Simulation summary

Formula, Symmetry, Theory, Result
orthorhombic CdAsP, "I2₁2₁2₁, No. 24", "an optimally tuned hybrid (PBE-based, with a spin-orbit correction)", min. direct gap minus E_g (optimally tuned hybrid DFT) 0.61 eV
Al₂ZnO₄ spinel, -, "an optimally tuned hybrid (PBE-based, with a spin-orbit correction)", min. direct gap minus E_g (optimally tuned hybrid DFT) 0.00 eV
monoclinic Sn₃Ca₂O₈, "C2/m, No. 12", "an optimally tuned hybrid (PBE-based, with a spin-orbit correction)", min. direct gap minus E_g (optimally tuned hybrid DFT) 0.28 eV
tetragonal ordered AgIn₀.₅Ga₀.₅Te₂, "I4̄, No. 82", "an optimally tuned hybrid (PBE-based, with a spin-orbit correction)", min. direct gap minus E_g (optimally tuned hybrid DFT) 0.00 eV
ferroelectric TaLiO₃, "R3c, No. 161", "an optimally tuned hybrid (PBE-based, with a spin-orbit correction)", min. direct gap minus E_g (optimally tuned hybrid DFT) 0.02 eV
tetragonal ordered AlSb₀.₅As₀.₅, "I4̄2d, No. 122", "an optimally tuned hybrid (PBE-based, with a spin-orbit correction)", min. direct gap minus E_g (optimally tuned hybrid DFT) 0.00 eV
tetragonal AlZn₂CuTe₄, "I4̄2m, No. 121", "an optimally tuned hybrid (PBE-based, with a spin-orbit correction)", min. direct gap minus E_g (optimally tuned hybrid DFT) 0.00 eV
Zr3WN6, Cmc21, "an optimally tuned hybrid (PBE-based, with a spin-orbit correction)", min. direct gap minus E_g (optimally tuned hybrid DFT) 0.33 eV
monoclinic Ti₆Li₂O₁₃, "C2/m, No. 12", an optimally tuned hybrid (PBE-based), min. direct gap minus E_g (optimally tuned hybrid DFT) 0.00 eV; tuned short-range Fock exchange fraction α 20.2 %; spread of the Wannier function used for tuning 1.11 Å²
orthorhombic MgSrF₄, "Cmc2₁, No. 36", "an optimally tuned hybrid (PBE-based, with a spin-orbit correction)", min. direct gap minus E_g (optimally tuned hybrid DFT) 0.01 eV
trigonal Bi₂BaO₆, "P3̄1m, No. 162", "an optimally tuned hybrid (PBE-based, with a spin-orbit correction)", min. direct gap minus E_g (optimally tuned hybrid DFT) 0.02 eV
Ca2Nb2O7, P21, "an optimally tuned hybrid (PBE-based, with a spin-orbit correction)", min. direct gap minus E_g (optimally tuned hybrid DFT) 0.00 eV
boron subarsenide (B₆As), -, "an optimally tuned hybrid (PBE-based, with a spin-orbit correction)", min. direct gap minus E_g (optimally tuned hybrid DFT) 0.12 eV
monoclinic BaBePO₄F, "Cc, No. 9", "an optimally tuned hybrid (PBE-based, with a spin-orbit correction)", min. direct gap minus E_g (optimally tuned hybrid DFT) 0.25 eV
cubic Mg₆SiO₈, "Fm3̄m, No. 225", an optimally tuned hybrid (PBE-based), min. direct gap minus E_g (optimally tuned hybrid DFT) 0.02 eV; tuned short-range Fock exchange fraction α 34.5 %; spread of the Wannier function used for tuning 0.85 Å²
PbSb2O6-type SrSb2O6, P-31m, "an optimally tuned hybrid (PBE-based, with a spin-orbit correction)", min. direct gap minus E_g (optimally tuned hybrid DFT) 0.21 eV
monoclinic MgCaLiSiN₃, "C2/m, No. 12", an optimally tuned hybrid (PBE-based), min. direct gap minus E_g (optimally tuned hybrid DFT) 0.47 eV; tuned short-range Fock exchange fraction α 26.0 %; spread of the Wannier function used for tuning 1.50 Å²
triclinic GaSe₂, "P1̄, No. 2", "an optimally tuned hybrid (PBE-based, with a spin-orbit correction)", min. direct gap minus E_g (optimally tuned hybrid DFT) 0.03 eV
monoclinic SnLaF₇, "P2₁/c, No. 14", "an optimally tuned hybrid (PBE-based, with a spin-orbit correction)", min. direct gap minus E_g (optimally tuned hybrid DFT) 0.00 eV
orthorhombic ordered Cd₀.₂Zn₀.₈S, "Imm2, No. 44", "an optimally tuned hybrid (PBE-based, with a spin-orbit correction)", min. direct gap minus E_g (optimally tuned hybrid DFT) 0.00 eV
orthorhombic VAgRb₂S₄, "Fddd, No. 70", "an optimally tuned hybrid (PBE-based, with a spin-orbit correction)", min. direct gap minus E_g (optimally tuned hybrid DFT) 0.13 eV
triclinic Li₂SbS₃, "P1̄, No. 2", "an optimally tuned hybrid (PBE-based, with a spin-orbit correction)", min. direct gap minus E_g (optimally tuned hybrid DFT) 0.05 eV
K2GeSe3, P-1, "an optimally tuned hybrid (PBE-based, with a spin-orbit correction)", min. direct gap minus E_g (optimally tuned hybrid DFT) 0.12 eV
rhombohedral PtBaF₆, "R3̄, No. 148", "an optimally tuned hybrid (PBE-based, with a spin-orbit correction)", min. direct gap minus E_g (optimally tuned hybrid DFT) 0.11 eV
orthorhombic Li₂KAs, "Pmmn, No. 59", "an optimally tuned hybrid (PBE-based, with a spin-orbit correction)", min. direct gap minus E_g (optimally tuned hybrid DFT) 0.00 eV
SbAsSe3, Pnma, "an optimally tuned hybrid (PBE-based, with a spin-orbit correction)", min. direct gap minus E_g (optimally tuned hybrid DFT) 0.05 eV